gold in Im-3m, (1 1 1) surface plane, 16.2 Å film; PBE; mean distance to the nearest neighbour 2.795 Å; distance between the film's outermost nuclei 14.81 Å; shortest distance between two atoms 2.729 Å